Calculated properties

* tetragonal Zr3SnO8 (No. 121): r2SCAN mean electronic relative permittivity 4.936, long-wavelength refractive index (mean over directions) 2.222, birefringence (extraordinary less ordinary index) -0.106
* cubic Ba2InPO6 (No. 225): PBEsol (remark: doubtful) mean electronic relative permittivity 5.150, long-wavelength refractive index (mean over directions) 2.269
* monoclinic CsGaSe2 (No. 15): r2SCAN mean electronic relative permittivity 3.987, long-wavelength refractive index (mean over directions) 1.997
* monoclinic Cu2Ga2STe3 (No. 5): r2SCAN (remark: doubtful) mean electronic relative permittivity 10.79, long-wavelength refractive index (mean over directions) 3.285
* monoclinic MgCdHg2S4 (No. 6): SOGGA11 mean electronic relative permittivity 5.539, long-wavelength refractive index (mean over directions) 2.353
* tetragonal LiGaTe2 (No. 115): PBEsol (remark: doubtful) mean electronic relative permittivity 8.170, long-wavelength refractive index (mean over directions) 2.858
* monoclinic Ca2SiSe2S2 (No. 9): EV93 mean electronic relative permittivity 5.053, long-wavelength refractive index (mean over directions) 2.248
* cubic Cs2LiScCl6 (No. 225), pressure: 1 GPa: AM05 mean electronic relative permittivity 3.220, long-wavelength refractive index (mean over directions) 1.794, birefringence (extraordinary less ordinary index) 0.000